DFT results

At the r2SCAN+D4 level, zinc-blende GaP (under biaxial strain of -2% in the (001) plane) shows an energy relative to the unstrained cell of 7.917 meV/atom and a mean in-plane stress, positive in tension of -3.246 GPa. According to Tersoff (force field), ordered Ge0.7Si0.3 (R3m) (under biaxial strain of -0.8% in the (10-10) plane) has an energy relative to the unstrained cell of 1.612 meV/atom and a mean in-plane stress, positive in tension of -1.496 GPa.